Simulation summary

Task: estimate the hybrid DFT (HSE06) result for O vacancy with 2 added F atoms near the amorphous SiO₂/amorphous InGaZnO₄ interface (0.3 Å into the amorphous SiO2 from interface 1) (remark: one site in one model; a nearby site is lower; a lower state of another sort isn't counted; not checked against measurements).
Answer: passivation reaction energy (negative if exothermic) exchanging atoms with F2 molecules (Fermi level at mid-gap of amorphous InGaZnO4) -5.29 eV and passivation reaction energy (negative if exothermic) from 2 HF, releasing H2 (Fermi level at mid-gap of amorphous InGaZnO4) 0.52 eV

Task: estimate the hybrid DFT (HSE06) result for F-decorated O vacancy near the interface of amorphous Al₂O₃ on amorphous InGaZnO₄ (2.4 Å into the amorphous InGaZnO4 from interface 1) (remark: one site in one model; a nearby site is lower; a lower state of another sort isn't counted; a lower structure may be missing; not checked against measurements).
Answer: passivation reaction energy (negative if exothermic) exchanging atoms with F2 molecules (Fermi level at mid-gap of amorphous InGaZnO4) -3.53 eV and passivation reaction energy (negative if exothermic) from HF, releasing 1/2 H2 (Fermi level at mid-gap of amorphous InGaZnO4) -0.63 eV

Q: What does hybrid DFT (HSE06) give for a Si dangling bond (backed by three Si, a model of the Pb1 centre) with added F near the interface of SiO2 on Si(001) (0.7 Å into the Si from interface 2) (remark: one site in one model; the site was built around H, so may be tight; a lower structure may be missing; not checked against measurements)?
A: The passivation reaction energy (negative if exothermic) exchanging atoms with F2 molecules (Fermi level at mid-gap of Si) is -4.85 eV and the passivation reaction energy (negative if exothermic) from HF, releasing 1/2 H2 (Fermi level at mid-gap of Si) is -1.94 eV.